RPBE on r²SCAN+rVV10 geometries predicts that a shorted Hf0.5Zr0.5O2-based FeCAP (Pca21 phase, (111) orientation) with Ir(111) electrodes (6 cation planes thick, ordered alloy, fcc Ir strained to fit the film, abrupt single-domain model, polarization counted from cubic fluorite, polarized from bottom to top, with one O vacancy just under cation plane 3 from the bottom (by its place in the cubic fluorite), on a site that is threefold in the bulk, one per 45 Å², neutral cell) (remark: not checked against measurements; includes a local reversal of the film's polarization) has a formation energy of a vacancy with respect to O2 at 0 K, without correction of 4.59 eV.
LDA on r²SCAN+rVV10 geometries predicts that a wurtzite AlN(0001) film sandwiched between two Al(111) electrodes under short-circuit boundary conditions (8 cation planes thick, fcc Al strained to fit the film, abrupt single-domain model, polarized from bottom to top, with one N vacancy in the layer of cation plane 2 from the bottom, one per 58 Å², neutral cell) (remark: not checked against measurements; an electrode reconstructed) has a formation energy of a vacancy with respect to N2 at 0 K, without correction of 5.49 eV.
PBEsol on r²SCAN+rVV10 geometries predicts that a shorted capacitor of polar (Pca21) HfO2 (111) between Ru(0001) electrodes (6 cation planes thick, hcp Ru strained to fit the film, abrupt single-domain model, polarization counted from cubic fluorite, polarized from bottom to top, with one O vacancy just under cation plane 2 from the bottom (by its place in the cubic fluorite), on a site that is threefold in the bulk, one per 45 Å², neutral cell) (remark: not checked against measurements; includes a local reversal of the film's polarization; the defect may be spread over several sites; includes a slide or shear of the stack) has a formation energy of a vacancy with respect to O2 at 0 K, without correction of 4.88 eV.
RPBE on r²SCAN+rVV10 geometries predicts that a wurtzite AlN(0001) capacitor with shorted RuAl(110) electrodes (8 cation planes thick, CsCl-type RuAl strained to fit the film, abrupt single-domain model, polarized from bottom to top, with one N vacancy in the outermost layer at the top interface, one per 83 Å², neutral cell) (remark: not checked against measurements; the electrode is strained by up to 6.2%; an electrode reconstructed) has a formation energy of a vacancy with respect to N2 at 0 K, without correction of 2.09 eV.